compound  case  theory  remark  ¹⁷O quadrupolar coupling constant C_Q [MHz]
InGaZnO4 in a low-density amorphous state at 5.53 g/cm³  O atom (bonded to 1 In, 1 Ga and 1 Zn; 3.71 Å from the defect) at an O vacancy holding two H (charge +2; as one H on metal and a hydroxyl; the missing O was bonded to 2 In, 1 Ga and 1 Zn; nearest metals Ga at 1.7 Å, Zn at 2.0 Å, In at 2.6 Å, In at 2.9 Å and Ga at 3.1 Å)  LAK on r2SCAN geometries  such values missed their lab check; a learned potential made the glass  5.63